Calculated properties

r2SCAN+rVV10 gives cubic beryllium sulfide (111)B with a hexagonal molybdenum ditelluride (0001) overlayer an interface separation energy of 0.325 J/m2, a shortest interatomic distance across the interface of 3.05 angstrom and an interface dipole Δ of -1.09 eV.
r2SCAN+rVV10 gives hexagonal magnesium(0001) with a β-Ta2N(0001) overlayer an interface separation energy of 3.19 J/m2, a shortest interatomic distance across the interface of 3.01 angstrom and a CPD of 1.01 eV.
r²SCAN gives L10 titanium monoaluminide (remark: the magnetic order is undecided) a net magnetic moment μ of 0.00 μ_B/atom.
r2SCAN+rVV10 predicts that fcc copper(111) with an orthorhombic molybdenum diphosphide (111) overlayer, fit 2 has an interface separation energy of 2.74 J/m2, a shortest interatomic distance across the interface of 2.26 angstrom and a CPD of -0.156 eV.
r2SCAN+rVV10 predicts that orthorhombic strontium hydride (100) with an orthorhombic La2TiO5(001) overlayer has an interface separation energy of 1.12 J/m2, a shortest interatomic distance across the interface of 1.85 angstrom and an interface dipole Δ of -1.14 eV.
r2SCAN+rVV10 predicts that orthorhombic silicon disulfide (110) with a trigonal hafnium diselenide (0001) overlayer, fit 2 has an interface separation energy of 0.152 J/m2, a shortest interatomic distance across the interface of 3.34 angstrom and an interface dipole Δ of 0.0650 eV.
r2SCAN+rVV10 with HSE06 band edges predicts that a bilayer with MoTeS on top of WTeSe (remark: this method failed a lab check: barrier for holes) has a ΔEv (WTeSe relative to MoTeS) of 0.769 eV.
r2SCAN+rVV10 predicts that silica(001) [P4_12_12] with a cubic gallium phosphide (100) overlayer has a shortest interatomic distance across the interface of 1.82 angstrom and an interface dipole Δ of -1.89 eV.